1. In3Ga4SbAs6 (space group R3m), -1% equibiaxial strain in (0001): r2SCAN meta-GGA calculated band gap 0.0 eV
2. TiRhAuSn (space group F-43m), on the lattice of TiRhCuSn: r2SCAN meta-GGA calculated band gap 0.0 eV
3. C12H8O2S (space group C2/c): r2SCAN+D3(BJ) calculated band gap 3.0 eV
4. HfSn2Te6 (space group C2/m), uniaxial strain ε = -1% along [001]: rev-vdW-DF2 calculated band gap 0.0 eV
5. BrI (space group Cmcm): rSCAN calculated band gap 1.5 eV
6. W3TaS2Se4Te2 (space group P3m1): HLE17 calculated band gap 0.0 eV
7. NaCl (space group R3m), +1.5% biaxial strain in the (11-20) plane: HSE06 hybrid DFT calculated band gap 6.2 eV; vs experiment: unstrained NaCl (Fm-3m): band gap = 8.97 eV
8. TiZrVS6 (space group P3m1), at the lattice parameters of HfZrVS6: rev-vdW-DF2 calculated band gap 0.0 eV